Calculated properties

When a (11-20) slab of TiNbCAs (#164) (8.1 Å slab) is calculated with optB88-vdW, the WF is 4.16 eV. We ran HSE12s on a (311) slab of face-centered cubic Pt (5.9 Å slab) and found that its WF is 6.11 eV. In the lab, Pt (Fm-3m) shows a work function of 5.3 eV (electrode metal). When a (001) slab of LuSn2 (#63) (8.5 Å slab) is calculated with HSE06, the WF is 3.99 eV. When a (110) slab of Cu2HgSiSe2Te2 (#42) (8.9 Å slab) is calculated with LDA, the WF is 5.21 eV. We ran PBEsol on a (010) slab of Sc3CoCu2 (#65) (13.4 Å slab) and found that its WF is 3.56 eV. When a (10-10) slab of Hf3IrAu2Al3 (#189) (17.3 Å slab) is calculated with HISS, the WF is 3.67 eV. When the (001) surface of Ti5NbCo6 (Immm) (11.7 Å film) is calculated with r²SCAN+rVV10, the WF is 4.33 eV. We ran HSE12s on a (100) slab of Pt5Cu (#12) (11.6 Å slab) and found that its WF is 5.91 eV.